Computed values

an O vacancy with added N near the interface of amorphous SiO2 on amorphous InGaZnO4 (model 2), 1.3 Å into the amorphous InGaZnO4 from interface 2 / r²SCAN (remark: one site in one model; a metastable level in HSE06; the glass itself may hold the carrier; the defect moves or rebonds away from this site; includes a wider rearrangement of the stack; the same calculation in HSE06 missed its lab check) / ε(+4/+3) − E_VBM, a-InGaZnO₄ 0.73 eV / ε(+3/+2) − E_VBM, a-InGaZnO₄ 0.71 eV / ε(+2/+1) − E_VBM, a-InGaZnO₄ 1.31 eV
O vacancy with added NH near the a-Al₂O₃/a-InGaZnO₄ interface, 6.4 Å into the a-InGaZnO₄ from interface 1 / HSE (remark: one site in one model; the passivant doesn't stay bonded at the defect; the defect moves or rebonds away from this site; includes a wider rearrangement of the stack; an unsure charge correction; its depth differs with its charge; this method missed its lab check) / ε(+6/+4) − E_VBM, a-InGaZnO₄ 1.13 eV
defect complex of C_O and F near the interface of amorphous HfO₂ on amorphous InGaZnO₄, 3.1 Å into the a-InGaZnO₄ from interface 1 / TASK (remark: one site in one model; one charge is only metastable; includes a wider rearrangement of the stack; an unsure charge correction; the same calculation in HSE06 missed its lab check) / ε(+5/+3) − E_VBM, a-InGaZnO₄ 2.92 eV